{"compound": "hydrogen-terminated silicon (110) with one Si-H bond per top-layer atom", "system": "etch step (*Si)(*SiH)2SiCl + HCl(g) → (*SiH)2SiCl2 + *SiH (HCl breaking the Si-Si back bond), 1.25 nm² cell", "method": "r2SCAN+rVV10", "change in the cell's outward dipole (at the transition state, from the surface before the step) [e Å]": -0.01, "Hirshfeld charge of the reacting Cl atom (at the transition state) [e]": 0.12, "Hirshfeld charge of the reacting H atom (at the transition state) [e]": 0.07, "change in the cell's outward dipole (with the products adsorbed, from the surface before the step) [e Å]": -0.14}
{"compound": "amorphous SiO2 with an areal fluorine density of 4.1 atoms/nm²", "system": "etch step (*O)2SiF2 + COF2(g) → (*O)SiF3 + *OCOF (COF2 breaking the Si-O back bond), at the Si that starts bonded to F at 1.56, F at 1.58, O at 1.60 and O at 1.61 Å, whose 1.61 Å bond breaks, 1.45 nm² cell", "method": "r2SCAN+rVV10", "remark": "one patch of a glass that a learned potential made; one site of one small amorphous model; the surface is metastable, as it has a lower form", "change in the cell's outward dipole (at the transition state, from the surface before the step) [e Å]": 0.15, "change in the cell's outward dipole (with the products adsorbed, from the surface before the step) [e Å]": 0.03}